(21-31) twin in hcp Ru doped with Zr at the boundary, 1 solute atom per 0.93 nm²
functional: r²SCAN
remark: not checked against measurements; the host has moments that may be an artifact
free-surface segregation energy from a substitutional site in bulk Ru (negative if bound) (solute at its most stable site on either fracture surface): -1.99 eV

N-doped ZnSe (F-43m, 6.25% of Se sites substituted, 1.4×10²¹ cm⁻³), periodically repeated neutral dopants, lattice constants fixed at the undoped r2SCAN values, no SOC
functional: r²SCAN
remark: not checked against measurements
dopant scattering potential for holes (rms matrix element times cell volume, between states 0.78 Å⁻¹ apart and 0.21 eV from the band edge): 4 eV Å³

Mo(110)/monoclinic HfO2(010)/Mo(110) with an excess of 5.6 O atoms nm⁻², Hf atom (bonded to 6 O at 2.04 to 2.23 Å; 2.1 Å from the defect's centre; 3.2 Å into the monoclinic HfO2(010) from the electrode's outer plane) at an O vacancy (4.4 Å into the monoclinic HfO2(010) from the electrode's outer plane) in a stack
functional: r2SCAN ΔSCF
remark: atoms' shifts narrowly missed their lab check; one small model of the interface; the shift's zero is unsure by a few tenths of an eV; the frozen core made Hf's shifts 21% too large in test molecules
core-level Hf 4f binding-energy shift (relative to the mean line 3 to 5.5 Å from the metal in the monoclinic HfO2(010) without the defect): -1.00 eV

cubic BAs (F-43m), Ni on B's site, in its lowest form at each charge
functional: r²SCAN
remark: not checked against measurements
lowest principal value of the elastic dipole (positive if it expands the crystal) (charge -2, Fermi level at the valence band top): 3.4 eV
middle principal value of the elastic dipole (positive if it expands the crystal) (charge -2, Fermi level at the valence band top): 11.2 eV
highest principal value of the elastic dipole (positive if it expands the crystal) (charge -2, Fermi level at the valence band top): 11.2 eV

cubic BN (F-43m) with a 1.56% Zn fraction on the B sublattice (1.3×10²¹ cm⁻³), periodically repeated neutral dopants, lattice constants fixed at the undoped r2SCAN values, no SOC
functional: HSE06 on r2SCAN geometries
remark: not checked against measurements; unreliable, as the coarse k-mesh may polarize the carriers falsely; its carriers are neither clearly free nor bound
magnetic moment per dopant: 1 μB
magnetic moment on Zn: 0.11 μB
magnetic moment on Zn's neighbors: 0.40 μB

GaN(0001), with three Cl for every four top Ga atoms, one impact of a neutral 15 eV Ar atom, incident along the normal, on a line that passes 1.42 Å from Cl 1.8 Å above the top and 0.16 Å from Ga 0.1 Å below the top, slab at 0 K
functional: RPBE on r2SCAN geometries
remark: not checked against measurements; one trajectory, not a mean; too near zero to tell its sign
lasting energy change (of the relaxed slab and whatever left it, at rest, over the untouched slab and the free projectile): -0.04 eV

Ge-terminated Si(001)-(2×1), clean apart from the reaction site, with Ge as the top atomic layer, reaction GeCl3* → GeCl2* + Cl* (decomposition of an adsorbed fragment; the group's Cl moves to a surface Ge atom that is two bonds from its site, and its Ge atom bonds to a surface Ge atom that is two bonds from its site) at the two atoms of one dimer (Ge-GeCl3 and Ge-Cl), lateral cell area of 2.36 nm²
functional: transition-state theory on r2SCAN+rVV10
remark: this method missed its lab check on barriers; a state with two lone dangling bonds may have a lower, spin-polarized form; may be too high, as neighbouring dimers tilt alike at a saddle
log10 of the rate constant of crossing the barrier in s⁻¹ (400 °C): 7.9
log10 of the rate constant of crossing the barrier in s⁻¹ (600 °C): 9.1
log10 of the rate constant of crossing the barrier in s⁻¹ (800 °C): 9.8
log10 of the rate constant of crossing the barrier in s⁻¹ (1000 °C): 10.3

B on Ti's site in amorphous TiSi, mean over sites
functional: PBEsol on r2SCAN geometries
remark: not checked against measurements; a learned potential made the glass; some hops differ from the host atom's; only 2 sites gave a value; sites were chosen for an easy hop of the host's atom
binding energy to a neighbouring Ti vacancy (positive if they attract): 0.44 eV
activation energy of the vacancy hop relative to Ti's own (barrier difference less binding): -0.25 eV

non-crystalline In–Ga–Zn oxide with [In]:[Ga]:[Zn] = 2:1:3, O atom (bonded to 2 In and 2 Zn; 2.72 Å from the defect) at an O vacancy holding one H (charge -1; as H on metal; the missing O was bonded to 3 In and 1 Zn; nearest metals In at 2.0 Å, Zn at 2.4 Å, In at 2.4 Å, In at 2.5 Å and Zn at 2.9 Å)
functional: HSE06 on r2SCAN geometries
remark: such values missed their lab check; a learned potential made the glass; metals trap two of the electrons, and in HSE06 such forms are almost never as stable as charge +1; includes a lasting rearrangement of the glass
quadrupole coupling C_Q of ¹⁷O: 2.86 MHz

amorphous Al2O3 with 7.2 OH per nm², surface Al atom (bonded to 5 O, and to N of the adsorbate; 1.9 Å below the adsorbate-free surface's top heavy atom) beside intact adsorbed EtNH2, coverage 0.90 per nm²
functional: r2SCAN ΔSCF on r2SCAN+rVV10 geometries
remark: one small patch, and a learned potential made the glass; the surface is metastable, as it has a lower form
core-level Al 2p3/2 binding-energy shift (relative to the substrate's own line): 0.51 eV
initial-state part of the Al 2p3/2 shift (relative to the substrate's own line): 0.42 eV
final-state (screening) part of the Al 2p3/2 shift (relative to the substrate's own line): 0.09 eV

MgO (Fm-3m), B-F pair (B_Mg–F_O), Cs geometry, charge q = +2
functional: r²SCAN
mean distance from B to 3 O neighbours (for the defect's B): 1.405 Å
mean distance from F to 3 Mg neighbours (for the defect's F): 2.112 Å
net spin moment: 0 μB

Si2N2O, primary O recoil, sinoite-type, a > b > c, coordinated by 2 Si, 200-atom cell, T = 0 K, initial velocity along [-0.15 1 0.99], 64° from a bond vector toward a neighbor, aimed to miss the O atom 3.3 Å ahead by 0.7 Å, one run at a recoil energy of 15.7 eV
functional: r2SCAN molecular dynamics
time of the highest potential energy: 66.4 fs
distance of the struck atom from its site (at the highest potential energy): 3.41 Å
closest N-N approach in the cell: 2.59 Å
closest N-O approach in the cell: 2.21 Å
closest N-Si approach in the cell: 1.61 Å
closest O-O approach in the cell: 1.29 Å